TiIrO4 (space group I41md), (110) surface, 6.9 Å film by DFT-PBEsol => electron work function 6.4 eV
Sb2S2Se (space group No. 166) by r2SCAN+D3(BJ) => a-axis lattice constant 3.931 angstrom, c lattice constant 28.20 angstrom
Sn2ScLa9 (space group No. 123), neutral tin vacancy, 24-atom cell, chemical potentials of the pure elements by DFT (LDA) (remark: doubtful: it includes the strain energy of another functional's geometry) => formation energy 3.6 eV
ordered Cs0.4Na0.6Br (space group No. 12) by PET-OMat-S+D3(BJ) (machine-learned potential) => bulk elastic modulus 16 GPa
ordered In0.75Ga0.25Se (space group No. 2), cadmium-on-indium substitution (site 3 of 3), 1 out of 12 by DFT (LDA) (remark: doubtful: it includes the strain energy of another functional's geometry) => substitutional energy 0.7 eV
FeSeO4 (space group No. 31) by EV93 (remark: not the ground state) => net magnetic moment μ 0.7 μ_B/atom
ordered In0.8Ga0.2N (space group No. 44), neutral hydrogen at an interstitial site, 30-atom cell, chemical potentials of the pure elements by DFT (LDA) (remark: doubtful: it includes the strain energy of another functional's geometry) => formation energy 0.2 eV
In5Nb2(100) (space group No. 127), film 15.0 angstroms in thickness by rev-vdW-DF2 => electron work function 4.4 eV